Calculated properties

InGa3N4 (space group P3m1), magnesium dopant on an indium site, at the chemical potentials of the host's decomposition phases / r2SCAN with HSE06 band edges (remark: further charges may be stable) / defect formation energy at the valence band maximum (q = 0) 1.06 eV
NiSO4·H2O (space group C2/c), at 300 K / r2SCAN+U / percent 4-phonon contribution to τ⁻¹ of heat-carrying phonons 12 / off-diagonal contribution to lattice thermal conductivity in percent 5
TiF (space group R-3m) / HSE06 / calculated electronic band gap 0.77 eV
FeIr2 (space group Cmcm) / r2SCAN / ηQ(Fe) 0.30
Ni8Pt (space group I4/mmm) / r2SCAN with spin–orbit coupling / m_orb(Pt) for M ∥ c 0.111 μ_B
Zr4NiIr (space group I422), 193Ir Mössbauer parameters / r2SCAN / electric quadrupole splitting at the iridium nucleus -2.65 mm/s / principal EFG component Vzz at the Ir site -17.2 ×10²¹ V/m² / ηQ(Ir) 0.00
Sr2Sn (space group Pnma), indium dopant on a tin site / HSE06 / acceptor ionization energy (0/-) 0.31 eV / trap depth Ec − Et (0/-) 0.29 eV
Ba2CaWN4 (space group Fddd), at 300 kelvin / r2SCAN / ω at 50% κph accumulation 55 cm⁻¹
SrGa2Si2O8 (space group P21/c), magnesium dopant on a gallium site, 4e position (0.43, 0.07, 0.73), grown under conditions most conducive to this defect / r2SCAN with HSE06 band edges / formation energy ΔEf with the Fermi level at the center of the bandgap 0.88 eV
SrZnO2 (space group Pnma), aluminum dopant on a zinc site, at the chemical potential limit most favorable to the defect / r2SCAN with HSE06 band edges (remark: further charges may be stable) / formation energy ΔEf with the Fermi level at the center of the bandgap -0.32 eV
Sm2O2(CN2) (space group P-3m1), oxygen antisite on the nitrogen site, at the chemical potential limit most favorable to the defect / r2SCAN with HSE06 band edges / formation energy ΔEf with the Fermi level at the center of the bandgap 1.95 eV
gamma-TaON, oxygen antisite on the nitrogen site, Wyckoff 4i, x = 0.05, y = 0, z = 0.86, growth conditions giving the defect its lowest formation energy / r2SCAN with HSE06 band edges (remark: further charges may be stable) / formation energy ΔEf with the Fermi level at the center of the bandgap -1.02 eV
Cd3BeS4 (space group I-42m), Be migration by the vacancy mechanism, charge: 2, path: the easiest that leads in all three directions / r2SCAN on a learned potential's paths / 3D migration barrier via the mobile ion's own sites only 3.61 eV
Y2RuAuGa4 (space group Amm2) / r2SCAN / ηQ(Ru) 0.21 / principal EFG component Vzz at the Au site 19.6 ×10²¹ V/m² / ηQ(Au) 0.30
Si–N–O–H glass (76 at.% Si, 7 at.% N, 7 at.% O and 10 at.% H, ρ = 2.179 g/cm³) / r2SCAN (remark: a learned potential made the glass) / εs 13.220
RbH2PO3 (space group P21/c), hydrogen self-interstitial, at the chemical potentials of the host's decomposition phases / r2SCAN with HSE06 band edges / defect formation energy at the valence band maximum (q = -1) 5.30 eV
Ca2ZnN2 (space group I4/mmm), N on Zn's site / r2SCAN with HSE06 band edges (remark: further charges may be stable) / trap level Et − Ev (3+/+) 0.42 eV
Hf3MnIr2 (space group P4/mmm), 193Ir Mössbauer parameters / r2SCAN / electric quadrupole splitting at the iridium nucleus -2.04 mm/s / principal EFG component Vzz at the Ir site -13.2 ×10²¹ V/m² / ηQ(Ir) 0.00
Au2Sb3Xe2F19 (space group P-1) / r2SCAN+rVV10 shifted to the HSE06 gap / 589 nm refractive index 1.14
wurtzite ZnO (space group P63mc), Sn on Zn's site, in the growth that favours it most / r2SCAN with HSE06 band edges (remark: further charges may be stable) / defect formation energy at the valence band maximum (q = +1) -0.85 eV
Cs2PrBiS4 (space group P2/m) / r2SCAN+rVV10 (remark: 4f levels left out) / calculated band gap including spin-orbit coupling 1.77 eV / calculated minimum vertical band gap in the presence of SOC 2.00 eV
FeF4 (space group P212121) / r2SCAN with spin–orbit coupling / MAE density 0.23 MJ/m³ / MAE 0.088 meV per magnetic atom / μ₀H_a 0.76 T / magnetic hardness parameter 0.71 / upper bound on (BH)_max 115 kJ/m³
Mg5IrAg4 (space group P4/mmm), 193Ir Mössbauer parameters / r2SCAN / electric quadrupole splitting at the iridium nucleus 1.35 mm/s / principal EFG component Vzz at the Ir site 8.76 ×10²¹ V/m² / ηQ(Ir) 0.00
Y(SeO3)2 (space group P21/c) / r2SCAN / O a-axis RMS displacement at 298 K 0.114 angstrom / RMS atomic displacement (O, b axis, 298 K) 0.115 angstrom / rms displacement of O along c at 298 K 0.121 angstrom